Computed values

Ag3Zn3Ga2 (space group C2/m, monoclinic)
functional: DFT-r2SCAN
minimum interatomic distance: 2.576 Å

Ca3Au9Sn2 (space group C2/m, monoclinic)
functional: DFT-r2SCAN
minimum interatomic distance: 2.677 Å

Sr2Ir2Sn (space group C2/c, monoclinic)
functional: DFT-r2SCAN
minimum interatomic distance: 2.486 Å

Ti6CoCu5 (space group C2/m)
functional: DFT-PBEsol
minimum interatomic distance: 2.487 Å

Cd6S5Te (space group C2, monoclinic)
functional: DFT-r2SCAN
minimum interatomic distance: 2.542 Å

Zr2Ti3Ge4 (space group P2_1/c, monoclinic)
functional: DFT-r2SCAN
minimum interatomic distance: 2.538 Å

Au6AgIn3 (space group P2_1/m, monoclinic)
functional: DFT-PBEsol
minimum interatomic distance: 2.730 Å

PdPtAs4 (space group P2_1/c, monoclinic)
functional: DFT-r2SCAN
minimum interatomic distance: 2.416 Å

CuSnBiSe3 (space group P2_1/m, monoclinic)
functional: DFT-HSE06
minimum interatomic distance: 2.498 Å

Na2TiNi2S4 (space group C2/m, monoclinic)
functional: DFT-PBEsol
minimum interatomic distance: 2.183 Å

ScBiO4 (space group P2/c, monoclinic)
functional: DFT-HSE06
minimum interatomic distance: 2.032 Å

In5S7 (space group C2/m, monoclinic)
functional: DFT-r2SCAN
minimum interatomic distance: 2.487 Å